At the diffusion Monte Carlo on cohesion (with LDA's fixed nodes, against r2SCAN+rVV10) level, Mg3Se2S (space group Cc) shows a ΔE_coh (DMC − DFT) of -0.13 eV/atom.
According to diffusion Monte Carlo on cohesion (with LDA's fixed nodes, against r2SCAN), Sr2O(CN2) (space group R-3m) has a ΔE_coh (DMC − DFT) of -0.05 eV/atom.
According to diffusion Monte Carlo on cohesion (with LDA's fixed nodes, against r2SCAN), Al4SiO8 (space group No. 12) has a ΔE_coh (DMC − DFT) of 0.04 eV/atom.
According to diffusion Monte Carlo on cohesion (with LDA's fixed nodes, against r2SCAN), BaMgF4 (space group No. 15) has a ΔE_coh (DMC − DFT) of -0.07 eV/atom.
At the diffusion Monte Carlo on cohesion (with LDA's fixed nodes, against r2SCAN+rVV10) level, C2H9P2O6N (space group No. 2) shows a ΔE_coh (DMC − DFT) of -0.04 eV/atom.
At the diffusion Monte Carlo on cohesion (with LDA's fixed nodes, against r2SCAN+rVV10) level, ZrOTe (space group No. 129) shows a ΔE_coh (DMC − DFT) of -0.04 eV/atom.
At the diffusion Monte Carlo on cohesion (with LDA's fixed nodes, against r2SCAN+rVV10) level, ordered MgTe0.8Se0.2 (space group No. 156) shows a ΔE_coh (DMC − DFT) of -0.10 eV/atom.
According to diffusion Monte Carlo on cohesion (with LDA's fixed nodes, against r2SCAN), elpasolite Cs2KScCl6 has a ΔE_coh (DMC − DFT) of 0.02 eV/atom.
According to diffusion Monte Carlo on cohesion (with LDA's fixed nodes, against r2SCAN), CaMgF4 (space group No. 15) has a ΔE_coh (DMC − DFT) of -0.08 eV/atom.
At the diffusion Monte Carlo on cohesion (with LDA's fixed nodes, against r2SCAN) level, anti-Ruddlesden-Popper Ba4Sb2O (space group No. 139) shows a ΔE_coh (DMC − DFT) of -0.15 eV/atom.
At the diffusion Monte Carlo on cohesion (with LDA's fixed nodes, against r2SCAN) level, (N2H6)(AsF3)F2 (space group Pnn2) shows a ΔE_coh (DMC − DFT) of 0.01 eV/atom.
According to diffusion Monte Carlo on cohesion (with LDA's fixed nodes, against r2SCAN), CaSO4 (space group P6222) has a ΔE_coh (DMC − DFT) of -0.09 eV/atom.